Simulation summary

gas-phase dissociative ionization e⁻ + Ir(thd)(CO) → Ir(CO)⁺ + thd + 2 e⁻, thd: 2,2,6,6-tetramethyl-3,5-heptanedionato by ωB97M-V//ωB97X-D3(BJ) (remark: not checked against measurements) -> E$_{th}$ (thermochemical, 0 K) 12.04 eV
gas-phase EI fragmentation pathway PFCl$_2$ + e⁻ → PCl$_2$ + F⁺ + 2e⁻ by PBE0-D3(BJ)//ωB97X-D3(BJ) (remark: not checked against measurements) -> E$_{th}$ (thermochemical, 0 K) 22.25 eV
gas-phase dissociative ionization e⁻ + CoCp(PH3) → CoCp + PH3⁺ + 2 e⁻ by B2GP-PLYP-D3(BJ)//ωB97X-D3(BJ) (remark: not checked against measurements) -> E$_{th}$ (thermochemical, 0 K) 11.39 eV
e + Lu(OH)$_2$ → OH + Lu(OH)+ + 2e (dissociative ionization, gas phase) by PBE0-D3(BJ)//ωB97X-D3(BJ) (remark: not checked against measurements) -> E$_{th}$ (thermochemical, 0 K) 11.02 eV